[DFT (r2SCAN)] Ba2DyCu4O8 (Cmmm): elastic constant (C44) = 18.3 GPa, elastic constant (C55) = 83.5 GPa, elastic constant (C66) = 59.8 GPa
[DFT (r2SCAN)] Ba2Pd6ZnSi (R-3m): elastic constant (C11) = 134 GPa, elastic constant (C12) = 68.1 GPa, elastic constant (C13) = 66.2 GPa, elastic constant (C33) = 123 GPa, elastic constant (C44) = 19.9 GPa, elastic constant (C14) = -8.6 GPa
[DFT (r2SCAN)] La4PN2 (Cmcm): elastic constant (C44) = 35.8 GPa, elastic constant (C55) = 46.3 GPa, elastic constant (C66) = 49.0 GPa
[DFT (r2SCAN)] Pd3Pt4Zn (C2/m): elastic constant (C46) = -3.9 GPa
[DFT (r2SCAN)] tetragonal Cu3SiSe4 (#121): elastic constant (C11) = 94.8 GPa, elastic constant (C12) = 63.8 GPa, elastic constant (C13) = 64.3 GPa, elastic constant (C33) = 99.8 GPa, elastic constant (C44) = 37.9 GPa, elastic constant (C66) = 36.9 GPa
[DFT (r2SCAN)] rhombohedral La3Ni8Al (#160) (remark: elastically unstable): elastic constant (C11) = 130 GPa, elastic constant (C12) = 109 GPa, elastic constant (C13) = 83.3 GPa, elastic constant (C33) = 184 GPa, elastic constant (C44) = 9.6 GPa, elastic constant (C14) = 12.7 GPa
[DFT (r2SCAN)] orthorhombic Ti3Ta2Nb3 (#71): elastic constant (C44) = 10.2 GPa, elastic constant (C55) = 20.0 GPa, elastic constant (C66) = 31.7 GPa
[DFT (r2SCAN)] Hf3InC2 (P63/mmc): elastic constant (C11) = 351 GPa, elastic constant (C12) = 79.6 GPa, elastic constant (C13) = 73.5 GPa, elastic constant (C33) = 291 GPa, elastic constant (C44) = 103 GPa
[DFT (r2SCAN)] hexagonal Hf2NiAsP (#194): elastic constant (C11) = 296 GPa, elastic constant (C12) = 120 GPa, elastic constant (C13) = 124 GPa, elastic constant (C33) = 201 GPa, elastic constant (C44) = 107 GPa
[r²SCAN+rVV10] Cs2TaCl6 (Fm-3m): elastic constant (C11) = 17.7 GPa, elastic constant (C12) = 15.2 GPa, elastic constant (C44) = 10.8 GPa
[DFT (r2SCAN)] orthorhombic Ca6PdIn5 (#71): elastic constant (C11) = 79.7 GPa, elastic constant (C12) = 34.0 GPa, elastic constant (C13) = 8.3 GPa, elastic constant (C22) = 53.3 GPa, elastic constant (C23) = 34.4 GPa, elastic constant (C33) = 81.1 GPa
[DFT (r2SCAN)] Fe4Ge (P-1): elastic constant (C24) = -27.4 GPa, elastic constant (C25) = -26.2 GPa, elastic constant (C26) = -26.6 GPa, elastic constant (C34) = 25.4 GPa, elastic constant (C35) = -16.0 GPa, elastic constant (C36) = 17.3 GPa
[DFT (r2SCAN)] orthorhombic Tb3Ru2Ge3 (#63): elastic constant (C44) = 52.6 GPa, elastic constant (C55) = 60.0 GPa, elastic constant (C66) = 70.9 GPa
[r²SCAN+rVV10] C8H8O6Zn (C2/c): elastic constant (C11) = 39.6 GPa, elastic constant (C12) = 24.8 GPa, elastic constant (C13) = 13.3 GPa, elastic constant (C22) = 44.0 GPa, elastic constant (C23) = 23.6 GPa, elastic constant (C33) = 57.1 GPa
[DFT (r2SCAN)] orthorhombic Ba3In5 (#63): elastic constant (C44) = 17.2 GPa, elastic constant (C55) = 30.0 GPa, elastic constant (C66) = 21.5 GPa
[r²SCAN+U] monoclinic Bi2CoRhO6 (#14): elastic constant (C11) = 205 GPa, elastic constant (C12) = 90.8 GPa, elastic constant (C13) = 64.6 GPa, elastic constant (C22) = 189 GPa, elastic constant (C23) = 95.5 GPa, elastic constant (C33) = 176 GPa
[DFT (r2SCAN)] monoclinic Y5Ru2 (#15): elastic constant (C11) = 93.0 GPa, elastic constant (C12) = 40.3 GPa, elastic constant (C13) = 45.9 GPa, elastic constant (C22) = 92.1 GPa, elastic constant (C23) = 53.1 GPa, elastic constant (C33) = 98.9 GPa
[DFT (r2SCAN)] triclinic Pd5Ag2Au2 (#2): elastic constant (C45) = -15.0 GPa, elastic constant (C46) = 10.5 GPa, elastic constant (C56) = -4.4 GPa
[r²SCAN+rVV10] triclinic C10H6CuN6O8 (#2): elastic constant (C45) = 3.3 GPa, elastic constant (C46) = -3.3 GPa, elastic constant (C56) = 3.2 GPa
[DFT (r2SCAN)] double perovskite La2CuIrO6 (#2): elastic constant (C44) = 69.4 GPa, elastic constant (C55) = 51.7 GPa, elastic constant (C66) = 12.6 GPa, elastic constant (C14) = -3.0 GPa, elastic constant (C15) = -10.1 GPa, elastic constant (C16) = 8.1 GPa
[DFT (r2SCAN)] wurtzite boron nitride: elastic constant (C11) = 977 GPa, elastic constant (C12) = 135 GPa, elastic constant (C13) = 59.4 GPa, elastic constant (C33) = 1064 GPa, elastic constant (C44) = 350 GPa
[r²SCAN+rVV10] rhombohedral hexaiododisilane (SiI3) (#148): elastic constant (C15) = 0.5 GPa
[DFT (r2SCAN)] monoclinic Pd5Sb (#12): elastic constant (C11) = 247 GPa, elastic constant (C12) = 151 GPa, elastic constant (C13) = 127 GPa, elastic constant (C22) = 206 GPa, elastic constant (C23) = 151 GPa, elastic constant (C33) = 237 GPa
[DFT (r2SCAN)] orthorhombic TiGaSi (#63): elastic constant (C11) = 228 GPa, elastic constant (C12) = 74.7 GPa, elastic constant (C13) = 108 GPa, elastic constant (C22) = 185 GPa, elastic constant (C23) = 58.2 GPa, elastic constant (C33) = 261 GPa
[DFT (r2SCAN)] orthorhombic Pd5Cu3 (#65): elastic constant (C44) = 68.0 GPa, elastic constant (C55) = 85.5 GPa, elastic constant (C66) = 82.0 GPa
[r²SCAN+U] Ag5Ni2F12 (C2/m): elastic constant (C44) = 10.6 GPa, elastic constant (C55) = 11.4 GPa, elastic constant (C66) = 7.1 GPa, elastic constant (C15) = 4.2 GPa, elastic constant (C25) = -3.6 GPa, elastic constant (C35) = -0.5 GPa
[DFT (r2SCAN)] Ca5Ag4Sn (P4/mmm): elastic constant (C11) = 55.8 GPa, elastic constant (C12) = 34.1 GPa, elastic constant (C13) = 32.0 GPa, elastic constant (C33) = 59.8 GPa, elastic constant (C44) = 23.7 GPa, elastic constant (C66) = 20.7 GPa
[r²SCAN+rVV10] monoclinic La6GeP2Se3 (#12): elastic constant (C46) = -10.0 GPa
[DFT (r2SCAN)] Y6C2TeS3 (C2/m): elastic constant (C44) = 80.3 GPa, elastic constant (C55) = 54.6 GPa, elastic constant (C66) = 56.4 GPa, elastic constant (C15) = -1.9 GPa, elastic constant (C25) = -5.3 GPa, elastic constant (C35) = 2.4 GPa
[DFT (r2SCAN)] tetragonal Y5PSe4 (#139): elastic constant (C11) = 145 GPa, elastic constant (C12) = 79.0 GPa, elastic constant (C13) = 41.6 GPa, elastic constant (C33) = 142 GPa, elastic constant (C44) = 30.0 GPa, elastic constant (C66) = 93.6 GPa
[DFT (r2SCAN)] monoclinic Ag3Zn2Ga2 (#12): elastic constant (C44) = 25.9 GPa, elastic constant (C55) = 36.3 GPa, elastic constant (C66) = 18.0 GPa, elastic constant (C15) = 12.3 GPa, elastic constant (C25) = 1.8 GPa, elastic constant (C35) = -2.4 GPa
[r²SCAN+rVV10] triclinic C14H14BrFO (#1): elastic constant (C11) = 20.1 GPa, elastic constant (C12) = 14.8 GPa, elastic constant (C13) = 8.2 GPa, elastic constant (C22) = 23.6 GPa, elastic constant (C23) = 7.1 GPa, elastic constant (C33) = 20.1 GPa